DFT results

At the r2SCAN+rVV10 shifted to the HSE06 gap level, RuC3O3Br2 (C2/m) shows a refractive index at long wavelengths of 1.96, an electronic permittivity of 3.84, a refractive index at 589 nm of 2.03, a birefringence at long wavelengths of 0.084, a birefringence at 589 nm of 0.109 and a Abbe number of 20. According to DFT (r2SCAN), β-Er2Si2O7 has a bulk over shear modulus of 2.34, a longitudinal sound speed of 6.44 km/s, a transverse sound speed of 3.36 km/s, a mean sound speed of 3.76 km/s, a Debye temperature of 480 K and a minimum lattice thermal conductivity of 1.3 W/(m K). According to DFT (r2SCAN), CaFe2C2 (Fddd) has an elastic constant (C11) of 290 GPa, an elastic constant (C12) of 147 GPa, an elastic constant (C13) of 182 GPa, an elastic constant (C22) of 382 GPa, an elastic constant (C23) of 110 GPa and an elastic constant (C33) of 330 GPa. According to r2SCAN+rVV10, CsYZnTe3 (Cmcm) has a bulk over shear modulus of 1.56, a longitudinal sound speed of 2.85 km/s, a transverse sound speed of 1.68 km/s, a mean sound speed of 1.86 km/s, a Debye temperature of 168 K and a minimum lattice thermal conductivity of 0.32 W/(m K). At the DFT (r2SCAN) level, Ca2Rh3CuSb4 (P-4m2) shows an electrons per atom (filled shells, Rh 4d) of 8.6, a band centre from the Fermi level (filled shells, Rh 4d) of -2.61 eV, an electrons per atom (filled shells, Cu 3d) of 9.8, a band centre from the Fermi level (filled shells, Cu 3d) of -3.23 eV, an electrons per atom (filled shells, Sb 5s) of 1.6 and a band centre from the Fermi level (filled shells, Sb 5s) of -10.10 eV. At the DFT (r2SCAN) level, LuNiSi3 (Cmmm) shows a states at the Fermi level per eV per atom of its element (Lu 5d) of 0.41, a states at the Fermi level per eV per atom of its element (Lu 4f) of 0.003, a states at the Fermi level per eV per atom of its element (Ni 3d) of 0.21 and a states at the Fermi level per eV per atom of its element (Si 3p) of 0.13. According to DFT (r2SCAN), Ti2RhIr (Cmmm) has a resistivity times mean free path along worst axis of 8.42 ×10⁻¹⁶ Ω m². According to DFT (r2SCAN), Ir5In2B4 (Cm) has a states at the Fermi level of 0.27 per eV per atom. At the DFT (r2SCAN) level, SnB2O3F2 (P31m) shows a shear modulus of 51.6 GPa, a Young's modulus of 122 GPa, a Poisson ratio of 0.18, a density of 4.46 g/cm³, a hydrostatic bulk modulus of 46.8 GPa and a universal anisotropy index of 2.8. According to r2SCAN+U, MnSc6O12 (R-3) has an effective density of valence states at 300 K of 4.5e+20 per cm³, a distance to the next valence band of its spin of 0.00 eV and a distance to the valence top of the other spin of 0.03 eV. At the r2SCAN shifted to the HSE06 gap level, CsNaPtH6 (P312) shows a refractive index at 589 nm (across c) of 1.76 and a refractive index at 589 nm (along c) of 1.79. At the DFT (r2SCAN) level, Li7US6 (R3) shows an electron density of states mass of 16 m_e, an effective density of conduction states at 300 K of 1.6e+21 per cm³, a distance to the next conduction band of its spin of 0.02 eV, a hole density of states mass of 27 m_e, an effective density of valence states at 300 K of 3.6e+21 per cm³ and a distance to the next valence band of its spin of 0.60 eV. At the DFT (r2SCAN) level, TiAuGa2 (P4/mmm) shows a mean Bader basin volume (Ti) of 10.7 Å³, a mean Bader basin volume (Au) of 21.8 Å³ and a mean Bader basin volume (Ga) of 15.5 Å³. At the r2SCAN+rVV10 level, BaSrPdIn (R3m) shows a mean Bader charge (Ba) of 0.95 e, a mean Bader charge (Sr) of 0.99 e, a mean Bader charge (Pd) of -1.31 e and a mean Bader charge (In) of -0.63 e. According to r2SCAN+rVV10, Mg3GeTe4 (I-42m) has a band centre from the valence band top (filled shells, Te 5p) of -2.73 eV. According to DFT (r2SCAN), SrCaAgGa (F-43m) has a nearest neighbours (Ca–Ga) of 3.28 Å and a nearest neighbours (Sr–Ag) of 3.28 Å.